{"compound": "amorphous Al2O3 surface bearing 7.2 OH groups per nm²", "system": "reaction SiH3Cl → SiH3* + Cl*, supercell area 1.11 nm², p_gas = 10 Pa", "method": "transition-state theory on ωB97M-V//r2SCAN+rVV10", "remark": "r2SCAN+rVV10 missed its lab check on sticking probabilities; a lower path may exist; a product has no bond to the surface, and might desorb; includes a surface proton's move; one patch of a glass that a learned potential made; the product can fall back, so it assumes a further step that takes 1 s; the slab has a lower form; with estimated vibrations", "log10 of the net turnover frequency in s⁻¹ at 150 °C, neglecting competing reactions": -4.2, "log10 of the net turnover frequency in s⁻¹ at 250 °C, neglecting competing reactions": -4.1, "log10 of the net turnover frequency in s⁻¹ at 350 °C, neglecting competing reactions": -5.6, "log10 of the net turnover frequency in s⁻¹ at 450 °C, neglecting competing reactions": -6.7}
{"compound": "Ru(0001) (clean surface)", "system": "reaction Hf(NMe2)4 → Hf(NMe2)3* + NMe2* (Hf(NMe2)4 = tetrakis(dimethylamido)hafnium) at a full inhibitor layer of 1,2,4-triazole (bound by triazole → C2H3N3*; 3.8 per nm²), supercell area 1.57 nm², p_gas = 10 Pa", "method": "transition-state theory on optB88-vdW//r2SCAN+rVV10", "remark": "not checked against measurements; an unconfirmed saddle; the inhibitors move aside, over an unknown barrier; the product can fall back, so it assumes a further step that takes 1 s; with estimated vibrations", "log10 of the net turnover frequency in s⁻¹ at 150 °C, neglecting competing reactions": -20.7, "log10 of the net turnover frequency in s⁻¹ at 250 °C, neglecting competing reactions": -20.6, "log10 of the net turnover frequency in s⁻¹ at 350 °C, neglecting competing reactions": -20.5}
{"compound": "amorphous Si3N4 with 4.3 NH2 and 4.3 NH per 100 Å² of surface", "system": "reaction Ru(tmm)(CO)3 → Ru(tmm)(CO)2* + CO (Ru(tmm)(CO)3 = tricarbonyl(trimethylenemethane)ruthenium) at a full inhibitor layer of benzoic acid (bound by PhCOOH + NH2* → C7H5O2* + NH3; 4.3 per nm²), less one molecule per cell,, supercell area 1.16 nm², p_gas = 10 Pa", "method": "transition-state theory on HSE06-D3(BJ)//r2SCAN+rVV10", "remark": "not checked against measurements; a higher saddle may lie on the way; from a constrained structure, not a true saddle; its edge-sharing tetrahedra may be unusually reactive; one patch of a glass that a learned potential made; the slab has a lower form; with estimated vibrations", "log10 of the net turnover frequency in s⁻¹ at 150 °C, neglecting competing reactions": -33.7, "log10 of the net turnover frequency in s⁻¹ at 250 °C, neglecting competing reactions": -27.3, "log10 of the net turnover frequency in s⁻¹ at 350 °C, neglecting competing reactions": -23.0}
{"compound": "amorphous HfO2 surface bearing 6.7 OH groups per nm²", "system": "reaction O-H* + Hf(MeCp)2Me2 → O-Hf(MeCp)Me2* + MeCpH (Hf(MeCp)2Me2 = dimethylbis(methylcyclopentadienyl)hafnium) at a full inhibitor layer of bis(dimethylamino)dimethylsilane (bound by SiMe2(NMe2)2 + H* → SiC4H12N* + C2H7N; 1.7 per nm²), less one molecule per cell,, supercell area 1.19 nm², p_gas = 10 Pa", "method": "transition-state theory on ωB97M-V//r2SCAN+rVV10", "remark": "not checked against measurements; a surface atom is drawn up, over an unknown barrier; an unconfirmed saddle; one patch of a glass that a learned potential made; with estimated vibrations", "log10 of the net turnover frequency in s⁻¹ at 150 °C, neglecting competing reactions": -19.9, "log10 of the net turnover frequency in s⁻¹ at 250 °C, neglecting competing reactions": -15.3, "log10 of the net turnover frequency in s⁻¹ at 350 °C, neglecting competing reactions": -13.3}